Simulation summary

2H-CdI2 (P-3m1) was studied in r2SCAN+rVV10, where its formation energy from the elements equals -0.71 eV per atom. When it is measured, the formation enthalpy is -203 kJ/mol (CdI2 type).